First-principles data

At the r²SCAN level, MnRhAs in #189 shows an ω_p of 2.43 eV, a Fermi velocity v_F (rms) of 2.45 ×10⁵ m/s, a ρ·λ of 23.4 ×10⁻¹⁶ Ω m², a minimum plasma energy ħω_p of 2.30 eV, a Drude plasma energy (maximum over directions) of 2.68 eV and a best-axis ρλ of 22.4 ×10⁻¹⁶ Ω m².
According to r²SCAN, YBiSn2O7 in Imma has an energy above the convex hull of 9 meV atom⁻¹, an atomisation energy per atom of 5.22 eV per atom, a density ρ of 7.41 g/cm^3 and a heat of formation with spin-orbit effects included of -2.180 eV per atom.
According to r²SCAN, the 119Sn Mössbauer spectrum of CuGaSn in R-3m has a Sn IS vs. CaSnO3 or SnO2 of 2.18 mm/s, a quadrupolar splitting for Sn of -0.54 mm/s, a main component V_zz of the EFG tensor at Sn of 6.46 ×10²¹ V/m² and a η of the EFG at Sn of 0.00.
According to r2SCAN+U, RbCaCeBr6 in #163 has a valence band edge splitting ΔE_v between spin channels of 1.51 eV and a fully spin-polarised energy range at the bottom of the conduction band of 0.86 eV.
According to r²SCAN, RhIr2Sn4 in R-3m has a calculated band gap including spin-orbit coupling of 0.00 eV.
At the r²SCAN level, Mg2NiCr3S8 in #166 shows a Ni 3d contribution to N(E_F) in states per eV per Ni atom of 0.59, a Cr 3d contribution to N(E_F) in states per eV per Cr atom of 0.039 and a S 3p contribution to N(E_F) in states per eV per S atom of 0.17.
At the r2SCAN+U level, FeNpTiO6 in #102 shows a calculated band gap of 0.83 eV.
At the r²SCAN level, YSc5Rh4 in #123 shows a mean Bader atomic volume of yttrium of 30.2 Å³, a mean Bader atomic volume of scandium of 12.3 Å³ and a mean Bader atomic volume of rhodium of 24.6 Å³.
At the r2SCAN shifted to the HSE06 gap level, Cu2InGaO4 in P-3m1 shows a static index of refraction (electronic only) of 2.11, a high-frequency dielectric constant of 4.44, an index of refraction n for 589 nm light of 2.18, a long-wavelength Δn of 0.182, a double refraction for 589 nm light of 0.225 and an optical absorption edge at 1 μm⁻¹ (direct transitions only) of 3.79 eV.
According to r²SCAN, CsCdHfF7 in #63 has an average Cs Bader charge of 0.94 e, an average Cd Bader charge of 1.56 e, an average Hf Bader charge of 2.92 e and an average F Bader charge of -0.77 e.
At the r²SCAN level, Ca2Rh3PtSb4 in #115 shows a mean Bader atomic volume of calcium of 14.7 Å³, a mean Bader atomic volume of rhodium of 22.4 Å³, a mean Bader atomic volume of platinum of 24.8 Å³ and a mean Bader atomic volume of antimony of 23.7 Å³.
According to r²SCAN, CsLiThSe3 in #63 has a non-SOC r2SCAN band gap of 2.83 eV.